First-principles data

[r²SCAN+rVV10] orthorhombic RbMgRhI6 [Imma, #74]: average volume per atom = 40.9 A^3/atom